Computed values

compound	space group	system	functional	remark	magnetic moment magnitude averaged over atoms [μB]	largest absolute magnetic moment on any atom [μB]
Co$_2$Si	Pnma	vacancies created by randomly removing Co atoms, 12.0 per 100 lattice sites, or 18% of the Co sites, begun with parallel moments	PBEsol	any ferromagnetism of this host is weak, and may not be real; a cell changed shape, which a film might not allow	0.08	0.70